Calculated properties

We ran r²SCAN on TaNbW (I4mm) and found that its magnetic moment is 0.00 μB/atom. When monoclinic InBrF₂ (C2/m) is calculated with optB86b-vdW, the magnetic moment is 0.00 μB/atom. When orthorhombic Na₂S₂ (disodium disulfide) (Immm) is calculated with r²SCAN, the magnetic moment is 0.00 μB/atom. When HgWO4 (C2/c) is calculated with r²SCAN, the magnetic moment is 0.00 μB/atom. We ran PBEsol on cubic LiPd₃H₄ (Pm3̄m) and found that its magnetic moment is 0.00 μB/atom. When orthorhombic NH₄BF₄ (Pnma) is calculated with r²SCAN, the magnetic moment is 0.00 μB/atom. When trigonal NaCoZnH₆ (P3m1) is calculated with r²SCAN, the magnetic moment is 0.00 μB/atom. When cubic ThCd₃ (Pm3̄m) is calculated with r²SCAN, the magnetic moment is 0.00 μB/atom. We ran r²SCAN on tetragonal YIr₂Si₂ (I4/mmm) and found that its magnetic moment is 0.00 μB/atom. When orthorhombic La₃GeN (Pnma) is calculated with r²SCAN, the magnetic moment is 0.32 μB/atom. We ran HSE06+D3 on AsSeCl (P21/c) and found that its magnetic moment is 0.00 μB/atom. When Ba3GeO (Pm-3m) is calculated with r²SCAN, the magnetic moment is 0.00 μB/atom. We ran r²SCAN on rhombohedral PbHfF₆ (R3̄) and found that its magnetic moment is 0.00 μB/atom. When monoclinic HfTa₃N₆ (C2/m) is calculated with PBE, the magnetic moment is 0.00 μB/atom. We ran r²SCAN on CsCd5Tl4 (P-3m1) and found that its magnetic moment is 0.00 μB/atom. When laitakarite (Bi₄Se₃) is calculated with vdW-DF-cx, the magnetic moment is 0.00 μB/atom. When PdGa2Se4 (I4/m) is calculated with r2SCAN+rVV10, the magnetic moment is 0.00 μB/atom. When tetragonal PdCu₃Be₂ (P4/mmm) is calculated with r²SCAN, the magnetic moment is 0.00 μB/atom. When cubic calcium metasilicate perovskite is calculated with HSE06, the magnetic moment is 0.00 μB/atom. We ran r²SCAN on rhombohedral La₂CeO₅ (R3̄m) and found that its magnetic moment is 0.00 μB/atom. When cubic Ta₆InGa (Pm3̄) is calculated with r²SCAN, the magnetic moment is 0.00 μB/atom. When monoclinic Cs₃AsO₄ (cesium orthoarsenate) (Cm) is calculated with r²SCAN, the magnetic moment is 0.00 μB/atom. We ran r2SCAN+D4 on tetragonal Li₄ZnO₃ (I4̄m2) and found that its magnetic moment is 0.00 μB/atom. When hexagonal SrCdSn (P6̄2m) is calculated with r²SCAN, the magnetic moment is 0.00 μB/atom. We ran r2SCAN+rVV10 on trigonal CsBiCdCl₆ (P312) and found that its magnetic moment is 0.00 μB/atom. We ran PBEsol on tetragonal VIrSn₄ (I4/mcm) and found that its magnetic moment is 0.48 μB/atom. When monoclinic K₃Ca₂SbO₆ (C2/m) is calculated with r²SCAN, the magnetic moment is 0.00 μB/atom. When monoclinic Na₃WN₃ (Cc) is calculated with r²SCAN, the magnetic moment is 0.00 μB/atom. When trigonal TaSeS (P3m1) is calculated with r²SCAN, the magnetic moment is 0.00 μB/atom. When hexagonal LaMgZn (P6̄2m) is calculated with PBEsol, the magnetic moment is 0.00 μB/atom. We ran r²SCAN on monoclinic Ba₂Mg₂WSb₂O₁₂ (C2/m) and found that its magnetic moment is 0.00 μB/atom. We ran r²SCAN on monoclinic BaLaCuS₃ (P2₁/m) and found that its magnetic moment is 0.00 μB/atom.